Computed values

r²SCAN gives MgAg5Sb [P4/mmm] a modulus of the antimony nuclear quadrupole coupling e²Qq/h of 101 MHz and a highest-frequency Sb NQR line of 30.3 MHz.
r²SCAN predicts that PbFCl-type CaHCl [P4/nmm] has a modulus of the hydrogen nuclear quadrupole coupling e²Qq/h of 0.0014 MHz, a highest-frequency H NQR line of 0.001 MHz, an EFG tensor eigenvalue Vzz for Cl of -1.82 ×10²¹ V/m², an EFG asymmetry parameter η at the Cl site of 0.00, a modulus of the chlorine nuclear quadrupole coupling e²Qq/h of 3.60 MHz and a highest-frequency Cl NQR line of 1.80 MHz.
r²SCAN predicts that Ca2TiPt4Si3 [P-4m2] has a modulus of the titanium nuclear quadrupole coupling e²Qq/h of 9.16 MHz and a highest-frequency Ti NQR line of 1.96 MHz.
r²SCAN predicts that Sc5Mg2Pd2Ag [P4/mbm] has a modulus of the palladium nuclear quadrupole coupling e²Qq/h of 155 MHz, a highest-frequency Pd NQR line of 42.2 MHz, an EFG tensor eigenvalue Vzz for Ag of 1.41 ×10²¹ V/m² and an EFG asymmetry parameter η at the Ag site of 0.00.
r2SCAN+rVV10 gives SrBi2Te4 [R-3m] a modulus of the bismuth nuclear quadrupole coupling e²Qq/h of 38.0 MHz and a highest-frequency Bi NQR line of 6.34 MHz.
r²SCAN gives CaPd2Zn4 [P42/mnm] a modulus of the palladium nuclear quadrupole coupling e²Qq/h of 186 MHz, a highest-frequency Pd NQR line of 55.3 MHz, an EFG tensor eigenvalue Vzz for Zn of 4.57 ×10²¹ V/m², an EFG asymmetry parameter η at the Zn site of 0.18, a modulus of the zinc nuclear quadrupole coupling e²Qq/h of 13.5 MHz and a highest-frequency Zn NQR line of 4.02 MHz.
r²SCAN gives La2Ru2Ge [C2/c] a modulus of the ruthenium nuclear quadrupole coupling e²Qq/h of 97.9 MHz, a highest-frequency Ru NQR line of 26.3 MHz, an EFG tensor eigenvalue Vzz for Ge of -7.38 ×10²¹ V/m², an EFG asymmetry parameter η at the Ge site of 0.09, a modulus of the germanium nuclear quadrupole coupling e²Qq/h of 35.0 MHz and a highest-frequency Ge NQR line of 5.82 MHz.
r2SCAN+U+rVV10 gives KNaFe2Cl6 [C2/c] a modulus of the sodium nuclear quadrupole coupling e²Qq/h of 0.569 MHz, a highest-frequency Na NQR line of 0.325 MHz, an EFG tensor eigenvalue Vzz for Fe of 16.1 ×10²¹ V/m² and an EFG asymmetry parameter η at the Fe site of 0.23.
r2SCAN+U predicts that HfVF6 [C2/m] has a modulus of the vanadium nuclear quadrupole coupling e²Qq/h of 0.019 MHz and a highest-frequency V NQR line of 0.004 MHz.
r²SCAN gives HfNbN2 [Pbcm] a modulus of the niobium nuclear quadrupole coupling e²Qq/h of 9.21 MHz and a highest-frequency Nb NQR line of 1.54 MHz.
r²SCAN gives MgNi2PdN [P4/mmm] a modulus of the nickel nuclear quadrupole coupling e²Qq/h of 15.7 MHz, a highest-frequency Ni NQR line of 7.93 MHz, an EFG tensor eigenvalue Vzz for N of -0.08 ×10²¹ V/m², an EFG asymmetry parameter η at the N site of 0.00, a modulus of the nitrogen nuclear quadrupole coupling e²Qq/h of 0.037 MHz and a highest-frequency N NQR line of 0.028 MHz.
r²SCAN gives Mg2HfTiRh4 [P4/mmm] a modulus of the titanium nuclear quadrupole coupling e²Qq/h of 0.705 MHz, a highest-frequency Ti NQR line of 0.151 MHz, an EFG tensor eigenvalue Vzz for Rh of -0.60 ×10²¹ V/m² and an EFG asymmetry parameter η at the Rh site of 0.35.
r2SCAN+rVV10 predicts that Cs2KCd2Cl7 [I4/mmm] has a modulus of the potassium nuclear quadrupole coupling e²Qq/h of 0.277 MHz, a highest-frequency K NQR line of 0.139 MHz, an EFG tensor eigenvalue Vzz for Cd of -2.66 ×10²¹ V/m² and an EFG asymmetry parameter η at the Cd site of 0.00.
r2SCAN+rVV10 predicts that Sr2BiInSe5 [Cmc21] has a modulus of the indium nuclear quadrupole coupling e²Qq/h of 157 MHz and a highest-frequency In NQR line of 24.5 MHz.
r²SCAN gives LiMg(SO4)F [P-1] a modulus of the sulfur nuclear quadrupole coupling e²Qq/h of 0.996 MHz, a highest-frequency S NQR line of 0.543 MHz, an EFG tensor eigenvalue Vzz for F of -4.23 ×10²¹ V/m² and an EFG asymmetry parameter η at the F site of 0.74.
r2SCAN+rVV10 predicts that RbScP2S6 [Fdd2] has a modulus of the scandium nuclear quadrupole coupling e²Qq/h of 7.15 MHz, a highest-frequency Sc NQR line of 1.47 MHz, an EFG tensor eigenvalue Vzz for P of -0.172 ×10²¹ V/m² and an EFG asymmetry parameter η at the P site of 0.87.